Crystal, System, Theory, Remark, Site spin magnetisation (Voronoi-cell integration) [electrons], s contribution to the site's PAW-sphere spin magnetisation [electrons], p-orbital spin population in the atom's PAW sphere [electrons], d contribution to the site's PAW-sphere spin magnetisation [electrons]
4H-silicon carbide, "B(Si)–Mg(Si) center, 4H polytype, charge 0, spin 3/2, on the quasi-cubic site of Si and the quasi-cubic site of Si, about C1 symmetry, nucleus: Si with 4 C at 1.88 to 1.90 Å, 1.88 Å from the atom with the most spin", HSE06, the ground state is unsure, 0.006, -0.004, -0.005, 0.011